Within r2SCAN, a Zn atom (bonded to 4 O; 2.59 Å from the defect) at two interstitial H from a split H2 (charge 0; as one H on metal and a hydroxyl; the metals nearest to either H are Zn at 1.7 Å, Zn at 1.7 Å, Zn at 2.3 Å, Zn at 2.4 Å and Zn at 2.6 Å) in amorphous InZnO_x (In/Zn = 1/5) (remark: such values missed their lab check; a learned potential made the glass) is found to have a ⁶⁷Zn quadrupolar coupling constant C_Q of 23.4 MHz and an asymmetry parameter η of the electric field gradient tensor of 0.70. A Zn atom (bonded to 3 O; 3.23 Å from the defect) at interstitial H (charge -1; as a hydroxyl; nearest metals Ga at 2.4 Å, Ga at 2.7 Å, Ga at 2.7 Å, Zn at 2.7 Å and Zn at 2.7 Å) in amorphous In-Ga-Zn oxide (In:Ga:Zn = 1:3:2) was studied in HSE06 on r2SCAN geometries (remark: such values missed their lab check; a learned potential made the glass; metals trap two of the electrons, and in HSE06 such forms are almost never as stable as charge +1; includes a lasting rearrangement of the glass), where its ⁶⁷Zn quadrupolar coupling constant C_Q equals 50.1 MHz.